First-principles data

r2SCAN predicts that a substitutional nitrogen impurity (N_Ge) in diamond-cubic Ge (using measured cell parameters, net charge -1) has a Ge Bader charge averaged over 3 atoms located 4.7 Å from the center of the defect of -0.02 e.